Simulation summary

[DFT (r2SCAN)] cubic Ta (space group Im-3m, no. 229), interstitial Cl atom, most stable site, Cl next to 6 Ta (remark: rough, from a coarse k-mesh): Ω_rel = 18.7 Å^3
[hybrid DFT (HSE06)] monoclinic HfO4Zr (space group Pc, no. 7), interstitial Ge atom, an ordered alloy, in the lowest form on its migration path (remark: a rival form or path lies close; not checked against measurements): relaxation volume in charge state 0 = 15.5 Å^3